Calculated properties

Compound; System; Method; Remark; Vertical trap level E_T − E_V(Si) for charge +2 → +1 [eV]; Energy gained by relaxing the defect in charge state +1 from the geometry of charge state +2 [eV]; Total mass-weighted displacement, +2/+1 [amu^½ Å]
interstitial Si near the interface of Si4O5N2 on Si(001); 1.2 Å into the Si from interface 1, bonded to 1 N + 1 O + 1 Si at charge +2, bonded to 1 N + 3 Si at charge 0; HSE; "one site in one model; a metastable level; this method missed its lab check; includes rebonding"; 0.81; 0.38; 12.6